SCAN+rVV10 run on orthorhombic B4AlSb3As2 in Imm2 finished: density of states within about 0.2 eV of the Fermi level = 0.066 states/eV per atom